First-principles data

Crystal, Case, Theory, Remark, Result
gaseous InCl(OEt)⁺, "singlet, cation of: chloro(ethoxo)indium", ωB97X-D3(BJ), the ion is at best metastable, R_In–Cl 2.200 Å; R_In–O 1.892 Å; bond angle ∠(Cl–In–O) 173 deg
gaseous InCl(NEt2), name: chloro(diethylamido)indium, ωB97X-D3(BJ), -, R_In–Cl 2.462 Å; R_In–N 2.729 Å; bond angle ∠(Cl–In–N) 76 deg
gaseous InCl2(OMe)⁻, "doublet, anion of: dichloro(methoxo)indium", ωB97X-D3(BJ), -, distance between the central In atom and a coordinating Cl atom 2.446 Å; R_In–O 2.049 Å; chlorine–indium–chlorine angle 106 deg; min ∠Cl-In-O 105 deg; maximum Cl-In-O angle 106 deg
the transition state of the gas-phase silylation InCl3 + Si2H6 → In(SiH3)Cl2 + SiH3Cl, singlet path, ωB97X-D3(BJ), -, r(In–Cl) for the bond being broken 2.47 Å; Mayer bond order for the In-Cl bond being cleaved 0.54; Si···Si distance (breaking bond) 2.66 Å; Mayer bond order for the silicon–silicon bond being cleaved 0.54; r_In–Si (forming bond) 2.66 Å; Mayer bond order of the developing indium–silicon bond 0.52
gaseous InCl2I⁻, "doublet, anion of: dichloroiodoindium", ωB97X-D3(BJ), -, distance between the central In atom and a coordinating Cl atom 2.428 Å; R_In–I 2.747 Å; chlorine–indium–chlorine angle 106 deg; bond angle ∠(Cl–In–I) 108 deg
gaseous InCl2(StBu), -, PBE0-D3(BJ), -, central-atom-to-ligand In-Cl distance 2.313 Å; central-atom-to-ligand In-S distance 2.347 Å; intrinsic atomic orbital (IAO) charge of the central In atom 0.87 e; Bader charge of the central In atom 1.47 e
reactant complex (RC) of the protolysis InCl3(g) + HCOOH(g) → In(HCOO)Cl2(g) + HCl(g), singlet, ωB97X-D3(BJ), -, length of the In–Cl bond that is cleaved in the reaction 2.36 Å; indium-chlorine bond order from Mayer analysis for the bond that the reaction breaks 0.82; length of the H–O bond that is cleaved in the reaction 1.00 Å; hydrogen-oxygen bond order from Mayer analysis for the bond that the reaction breaks 0.86; separation of the indium and oxygen atoms between which the reaction forms a bond 2.22 Å; indium-oxygen bond order from Mayer analysis for the bond that the reaction forms 0.34
gaseous InCl3(py), py: pyridine, PBE0-D3(BJ), -, central-atom-to-ligand In-Cl distance 2.335 Å; central-atom-to-ligand In-N distance 2.254 Å; intrinsic atomic orbital (IAO) charge of the central In atom 0.97 e; Bader charge of the central In atom 1.68 e
the gas-phase silylation InCl3 + SiH4 → In(SiH3)Cl2 + HCl, -, ωB97X-D3(BJ), -, distance between the In and Cl atoms of the reacting bond in the first reactant 2.28 Å; Mayer bond order of the first reactant's reacting indium–chlorine bond 1.06; In partial charge in the first reactant (Hirshfeld scheme) 0.67 e; internuclear distance of the reacting H–Si bond in the second reactant 1.48 Å; Mayer bond order of the reacting H-Si bond in the second reactant 0.96
gaseous InCl2(Me-amd), "name: dichloro(N,N'-dimethylacetamidinato)indium", ωB97X-D3(BJ), -, distance between the central In atom and a coordinating Cl atom 2.317 Å; distance between the central In atom and a coordinating N atom 2.158 Å; chlorine–indium–chlorine angle 116 deg; min ∠Cl-In-N 116 deg; maximum Cl-In-N angle 118 deg; nitrogen–indium–nitrogen angle 62 deg
gaseous InCl2(O2CH), -, PBE0-D3(BJ), -, central-atom-to-ligand In-Cl distance 2.296 Å; central-atom-to-ligand In-O distance 2.190 Å; intrinsic atomic orbital (IAO) charge of the central In atom 1.15 e; Bader charge of the central In atom 1.75 e
gas-phase ligand exchange between InCl3 and Si2H6 to form InHCl2 and SiH3SiH2Cl, -, ωB97X-D3(BJ), -, "distance between the In and Cl atoms of the reacting bond in the first reactant 2.28 Å; Mayer bond order of the first reactant's reacting indium–chlorine bond 1.06; In partial charge in the first reactant (Hirshfeld scheme) 0.67 e; internuclear distance of the reacting Si–H bond in the second reactant 1.49 Å; Mayer bond order of the reacting Si-H bond in the second reactant 0.95; Si Hirshfeld charge (reaction site, second reactant) 0.2 e"